We ran ensemble Monte Carlo (on r2SCAN's valleys corrected by HSE06) on trigonal CaCd₂P₂ (P3̄m1) and found that its electron drift velocity at 100 kV/cm and 600 K is 0.80 10⁷ cm/s. We ran ensemble Monte Carlo (on r2SCAN's valleys corrected by HSE06, with an input set by hand) on sulvanite copper niobium sulfide (P4̄3m) (bands: hse06, direction: fastest, kelvin: 600, field: 100, length: 50, screening: 0.0409) (remark: with an input chosen by hand) and found that its electron drift velocity at 100 kV/cm and 600 K is 0.12 10⁷ cm/s, its ensemble-averaged electron energy at a field of 100 kV/cm and a lattice temperature of 600 K is 0.091 eV, its average electron velocity over the first 50 nm at 100 kV/cm and 600 K is 0.12 10⁷ cm/s and its μe along the field (Monte Carlo, 600 K) is 13 cm2/V·s.